Computed values

Task: estimate the RPBE on r²SCAN geometries result for iron diffusion by exchange with a vacancy in TaSi<sub>2</sub> (space group P6<sub>2</sub>22) (on Ta's site, paired with a vacancy of Ta).
Answer: Fe magnetic moment in the lowest-energy configuration 0 μB

Task: estimate the optB86b-vdW on r²SCAN geometries result for Fe migration by the vacancy mechanism in MoP (space group P-6m2) (on Mo's site, paired with a vacancy of Mo).
Answer: m_Fe at the TS 1.30 μB